a-SiO2 with a surface OH coverage of 4.1 per nm², reaction [C2H3O2]* + HfCp2Me2 → Me* + [C2H3O2]Hf(C5H5)2Me (HfCp2Me2 = bis(cyclopentadienyl)dimethylhafnium) at a full inhibitor layer of acetic acid (bound by AcOH + OH* → C2H3O2* + H2O; 3.4 per nm²), less one molecule per cell,, 1.45 nm² supercell by optB88-vdW//r²SCAN+rVV10 (remark: not checked against measurements; one patch of a glass that a learned potential made; the slab has a lower form) => reaction energy with the products still adsorbed, referenced to the separated reactants -2.22 eV, overall reaction energy, separated reactants to separated products -0.86 eV